Calculated properties

crystal, symmetry, system, functional, result
ordered Ge1.5Si1.5N4, Pm, "+3% biaxial strain in (100), no Poisson relaxation", HSE06@PBE, calculated band-gap energy 3.66 eV
NaSnP, P6_3mc, (10-10)-plane biaxial strain: +2%, GW (G0W0 from PBE), calculated direct band gap 1.379 eV
In3P2As, P3m1, -, DFT-LDA, lowest optical-branch frequency at the BZ center (negative for an imaginary mode) 42.20 cm-1
TaRhCu2, P4/mmm, -, DFT (PBEsol), volume 13.6 A^3/atom